Simulation summary

ωB97M-V/SMD//B3LYP-D4 predicts that acidic Nb–N hydrolysis of NbO(OH)₂-NHNbO(OH)₂ (oxidized Nb nitride surface cluster) with H₃O⁺(aq) (3 further explicit waters, etchant at 1 mol/L, hydrolysis) (remark: this method missed its lab check; rough, as its top isn't a saddle; the metal has fewer neighbors than in many solids, so may react far more easily than its film; the metal may hold too few waters; ωB97M-V's barriers on metals are below measured ones; forms with a further bridge, which can be much lower, were left out) has an overall free-energy barrier ΔG‡ (25 °C, largest climb from the reactants or any earlier minimum) of 31.8 kJ mol⁻¹ and a log10 of the Eyring rate constant per bond (s⁻¹) at 25 °C and 1 M etchant of 7.2. harmonic transition-state theory on RPBE//rev-vdW-DF2 gives TiN(100), N/Ti-terminated: cyclo[CH₂CH₂CH₂CH₂CHCH]* → cyclo[CH₂CH₂CH₂CHCHCH]* + H* a log10 of the reverse rate constant in s⁻¹ at 300 °C, per site at unit coverages of 6.9 and a log10 of the fraction of gas-phase collisions with the surface that lead to reaction at 300 °C of -19.9. PBE0-D3(BJ) predicts that the gas-phase reaction GeMe(OH)3 → Ge(OH)3 + Me has an interatomic distance from germanium to the carbon atom of the leaving ligand in the reactant of 1.913 Å, a cumulative Wiberg-Mayer bond order of the leaving ligand to the remaining fragment of 0.88, a relaxed force constant of the cleaved bond, before cleavage of 288 N/m, a Bader charge of the leaving ligand in the reactant of -0.31 e and an electronic dissociation energy to unrelaxed fragments of 387 kJ mol⁻¹. r²SCAN predicts that 3C-SiC:B (F-43m, [B] = 1.8×10²¹ cm⁻³, 3.7% of Si sites) (periodic array of neutral dopants, at the undoped r2SCAN lattice, no spin-orbit coupling) (remark: not checked against measurements) has an impurity scattering potential for holes (rms matrix element times cell volume) at q = 0.83 Å⁻¹ and 0.26 eV from the valence band edge of 15 eV Å³. LAK on r2SCAN geometries gives a Ga atom (bonded to 4 O; 3.93 Å from the defect) at interstitial H (charge -1; as a hydroxyl; nearest metals Ga at 2.4 Å, Ga at 2.5 Å, Ga at 2.5 Å, Ga at 2.6 Å and Ga at 2.7 Å) in amorphous Ga₂O₃ (remark: such values missed their lab check; a learned potential made the glass; metals trap two of the electrons, and in HSE06 such forms are almost never as stable as charge +1; includes a lasting rearrangement of the glass) a gallium-71 quadrupolar coupling C_Q of 17.7 MHz. RPBE predicts that interstitial F at the metastable form of the coincidence interface of Al3Sc(111) with N-terminated wurtzite AlN(000-1) (one solute atom per 1.16 nm², matched at 4:13 surface cells, rotated by 13.9°, AlN strained by 3.2% and 3.2%) (remark: the same calculation in r2SCAN missed its lab check; an idealized interface, with no sites tried inside the AlN; the clean interface may be only metastable; the conductor would break within itself first; the fracture surfaces are metastable; includes a transfer of charge that parted faces wouldn't have) has a Rice-Wang change in work of separation per solute atom, solute on the AlN fracture surface (negative if embrittling) of 1.67 eV. r2SCAN+rVV10 predicts that Cl adsorbed on clean Cu(110), coverage 11.2 nm⁻² (0.72 nm² cell) (remark: a rebuilt layer, which a real surface needn't reach; from a provisional projection) has a mean ICOHP before the modification step for the back bonds to copper that remain intact, at a lifted surface copper atom bonded to 3 of the added chlorine atoms of -1.03 eV and an avg. ICOHP, intact back bonds to Cu (modified surface, lifted surface Cu bonded to 3 added Cl) of -0.59 eV. r²SCAN gives a Ga atom (neighbours O at 1.86, 1.89, 2.00, 2.03, 2.08 and 2.24 Å; nearest metal Ga at 2.77 Å; 4.28 Å from the defect) at interstitial H (charge 0; as H on metal; nearest metals Ga at 2.0 Å, Ga at 2.7 Å, Ga at 2.8 Å, Ga at 3.0 Å and Ga at 3.1 Å) in amorphous oxide of In and Ga in the atomic ratio 1:2 (remark: a learned potential made the glass; this method's Ga and In couplings were 30 to 70% too small in two measured radicals; the isotropic part lacks core polarization; this form is never the stable one in HSE06) a Ga-69 isotropic HFCC of 17.6 MHz, a smallest-magnitude ⁶⁹Ga A-tensor principal value of 16.6 MHz, an intermediate-magnitude principal component of the gallium-69 hyperfine interaction of 16.7 MHz and a principal ⁶⁹Ga HFCC (largest in magnitude) of 19.5 MHz. transition-state theory on ωB97M-V//r2SCAN+rVV10 gives the reaction N-H* + Ru(EtCp)2 → N-Ru(EtCp)* + EtCpH (Ru(EtCp)2 = bis(ethylcyclopentadienyl)ruthenium) at a full inhibitor layer of HCOOH (bound by HCOOH + NH2* → CHO2* + NH3; 4.3 per nm²), less one molecule per cell, on amorphous Si₃N₄ with surface densities of 4.3 NH₂ and 4.3 NH per nm² (1.16 nm² cell, gas at 10 Pa) (remark: not checked against measurements; an unconfirmed saddle; its edge-sharing tetrahedra may be unusually reactive; one patch of a glass that a learned potential made; the slab has a lower form; with estimated vibrations) a log10(k_−1/s⁻¹) for the reverse step at 250 °C of 2.7 and a log10 of the reactive sticking coefficient at 250 °C of -26.0. r2SCAN+rVV10 gives the reaction O-H* + ZrCp(NMe2)3 → O-Zr(C5H5)(NMe2)2* + HNMe2 (first ligand exchange) on hydroxylated ZrO₂ (monoclinic) (1̄11), 4.5 bridging OH/nm^2 (1.33 nm² cell) (remark: not checked against measurements) an energy change on going from the separated reactants to the separated products of -2.23 eV, a reaction energy at the most stable site found, from separated reactants to separated products of -2.87 eV, a reaction energy ΔE, separated reactants → adsorbed products (before desorption) of -2.50 eV and a desorption energy of the gaseous product of 0.27 eV. r2SCAN-D4//ωB97X-D3(BJ) predicts that the gas-phase oxidative addition of HI to Ni(CO)₃ to form NiHI(CO)₃ (remark: the same calculation in ωB97M-V missed its lab check on transition metals' reaction enthalpies; the path may end in a higher isomer of the product) has a Δ_rH(298 K) of -26.6 kJ mol⁻¹. r²SCAN gives an In atom (neighbours O at 2.08, 2.14, 2.17, 2.21, 2.27 and 2.31 Å; nearest metal In at 3.21 Å; 4.69 Å from the defect) at an O vacancy (charge +1; the missing O was bonded to 4 In; nearest metals In at 2.2 Å, In at 2.2 Å, In at 2.3 Å, In at 2.3 Å and In at 3.4 Å) in amorphous In-Ga-Zn oxide (In:Ga:Zn = 10:1:1) (remark: a learned potential made the glass; it may ionize in a larger cell; this form is never the stable one in HSE06) a N_s↑ − N_s↓ in the atom's PAW sphere of 0.006 electrons, a p-orbital spin population in the atom's PAW sphere of 0.002 electrons and a d spin density integrated over the atom's PAW sphere of 0.001 electrons.